DFT results

Q: What does GGA-PBEsol give for a neutral Co vacancy in CoAl3 (space group Cmcm) (24-atom cell, Al-rich)?
A: The E_form is 0.41 eV.

Task: estimate the GGA-PBEsol result for a Vac_Mg[0] center in cubic NbAlMg₄O₈ (space group F4̄3m) (56-atom cell, from the pure elements).
Answer: E_form 8.27 eV

Task: estimate the r²SCAN+D4 result for a Vac_S[0] center (next to 2 Bi and 1 La) in monoclinic BiLaRb₂S₄ (space group P2/m) (32-atom cell, from the pure elements).
Answer: E_form 3.15 eV

Q: What does HSE give for a Vac_Ta[0] center in monoclinic Ti₂TaSi₃ (space group P2/m) (36-atom cell, from the pure elements) (remark: doubtful: it includes the strain energy of another functional's geometry)?
A: The E_form is 1.94 eV.

Q: What does MACE-MPA-0 (machine-learned potential) give for a Ni_Ge[0] center in cubic NiInGe (space group F4̄3m) (24-atom cell, from the pure elements)?
A: The E_form is 0.72 eV.

Q: What does r²SCAN+rVV10 give for a Vac_Si[0] center (next to 7 Nb, 1 Pt and 1 Si) in monoclinic PtNb₂Si₂ (space group C2/m) (30-atom cell, from the pure elements)?
A: The E_form is 2.14 eV.

Q: What does r²SCAN give for a neutral Pd vacancy (site 2 of 4) in TiPd9Al2 (space group P4/mmm) (48-atom cell, from the pure elements)?
A: The E_form is 1.37 eV.

Task: estimate the PET-OMat-S (machine-learned potential) result for a Zn_Sc[0] center in B2 ZnSc (32-atom cell, Sc-rich).
Answer: E_form 1.43 eV

Q: What does r²SCAN give for a neutral F interstitial in AgRhF4 (space group P21/c) (24-atom cell, from the pure elements)?
A: The E_form is -0.17 eV.

Task: estimate the LDA result for a Liᵢ[0] center in monoclinic SnSi₂N₄ (space group Cc) (28-atom cell, from the pure elements) (remark: doubtful: it includes the strain energy of another functional's geometry).
Answer: E_form 1.28 eV

Task: estimate the r²SCAN result for a Vac_Cu[0] center in tetragonal CuPtTi₂ (space group P4/mmm) (32-atom cell, from the pure elements).
Answer: E_form 1.62 eV

Task: estimate the AM05 result for a neutral H vacancy in Ni2H (space group P-3m1) (27-atom cell, Ni-rich) (remark: doubtful: it includes the strain energy of another functional's geometry).
Answer: E_form 0.25 eV

Q: What does GAM give for an As_Mg[0] center in tetragonal Zn₂Mg₂CsAs₃ (space group P4̄m2) (32-atom cell, from the pure elements) (remark: doubtful: it includes the strain energy of another functional's geometry)?
A: The E_form is 1.67 eV.

Q: What does optB88-vdW give for a Vac_Rh[0] center (12-fold site) in hexagonal Sn₃Rh₉Y₃Si₂ (space group P6̄2m) (34-atom cell, from the pure elements) (remark: doubtful: it includes the strain energy of another functional's geometry)?
A: The E_form is 1.80 eV.

Q: What does r²SCAN give for a Vac_Ag[0] center in cubic AgCo₄Ta (space group F4̄3m) (24-atom cell, from the pure elements)?
A: The E_form is 1.68 eV.

Q: What does r²SCAN give for a Hᵢ[0] center in rhombohedral CoRuVSi₃ (space group R3m) (24-atom cell, from the pure elements)?
A: The E_form is 0.34 eV.

Q: What does rev-vdW-DF2 give for a S_Se[0] center (site 1 of 6) in trigonal Pt₃ZrS₂Se₆ (space group P3m1) (36-atom cell, from the pure elements)?
A: The E_form is -0.13 eV.

Task: estimate the GGA-PBEsol result for a Vac_O[0] center (site 4 of 6) in a sheet of HBiSe₂O₆ (30-atom cell, from the pure elements).
Answer: E_form 2.42 eV

Q: What does GGA-PBEsol give for a neutral Sb vacancy in BaMg2Sb2 (space group I4/mmm) (45-atom cell, from the pure elements)?
A: The E_form is 2.30 eV.

Task: estimate the GGA-PBEsol result for a neutral N vacancy (site 3 of 5) in Hf8CN7 (space group P2/m) (32-atom cell, from the pure elements).
Answer: E_form 3.63 eV

Q: What does mBEEF give for a neutral Mg-on-Ti antisite in MgTi2C (space group R-3m) (28-atom cell, from the pure elements) (remark: doubtful: it includes the strain energy of another functional's geometry)?
A: The E_form is 1.66 eV.

Task: estimate the GGA-PBEsol result for a Va_Nb[0] center in cubic V₂Nb (space group Fd3̄m) (24-atom cell, Nb-rich).
Answer: E_form 5.48 eV

Q: What does optPBE-vdW give for a Sᵢ[0] center in trigonal Zr₂S₃ (space group P3̄1c) (40-atom cell, S-rich) (remark: doubtful: it includes the strain energy of another functional's geometry)?
A: The E_form is 1.54 eV.

Task: estimate the r²SCAN+SOC result for a neutral Si vacancy in Nb10Si6C (space group P-31m) (34-atom cell, from the pure elements).
Answer: E_form 3.47 eV

Q: What does BEEF-vdW give for a Vac_Cl[0] center (next to 1 Ag) in tetragonal AuAgFr₂Cl₆ (space group I4/mmm) (30-atom cell, from the pure elements) (remark: doubtful: it includes the strain energy of another functional's geometry)?
A: The E_form is 1.44 eV.

Task: estimate the vdW-DF3-opt1 result for an Au_Hf[0] center in monoclinic ZnAu₈Hf₂ (space group C2/m) (33-atom cell, from the pure elements) (remark: doubtful: it includes the strain energy of another functional's geometry).
Answer: E_form 2.16 eV

Q: What does r²SCAN+SOC give for a neutral Sr-on-Sn antisite (8-fold site) in Sr5Au2Sn5 (space group C2/m) (36-atom cell, from the pure elements) (remark: doubtful: a label or description may not fit the structure that was computed)?
A: The E_form is 1.10 eV.

Task: estimate the HSE result for a Cuᵢ[0] center in monoclinic ZnCdMg₄Se₆ (space group P2/m) (48-atom cell, from the pure elements) (remark: doubtful: it includes the strain energy of another functional's geometry).
Answer: E_form 1.08 eV

Q: What does r²SCAN-L give for a Cᵢ[0] center in monoclinic VTa₄HfC₄ (space group P2/m) (30-atom cell, from the pure elements) (remark: doubtful: it includes the strain energy of another functional's geometry)?
A: The E_form is 0.31 eV.

Q: What does r²SCAN give for a Vac_O[0] center (next to 1 Ta) in tetragonal TaBa₂O₄ (space group I4/mmm) (35-atom cell, from the pure elements) (remark: doubtful: it includes the strain energy of another functional's geometry)?
A: The E_form is 6.74 eV.

Task: estimate the LDA result for a Hᵢ[0] center in rhombohedral Al₂AsSb (space group R3̄m) (28-atom cell, from the pure elements) (remark: doubtful: it includes the strain energy of another functional's geometry).
Answer: E_form 0.49 eV

Task: estimate the MS-B86bl result for an Al_Ti[0] center (site 5 of 5) in trigonal AlTi (space group P3m1) (40-atom cell, Al-rich) (remark: doubtful: it includes the strain energy of another functional's geometry).
Answer: E_form -0.05 eV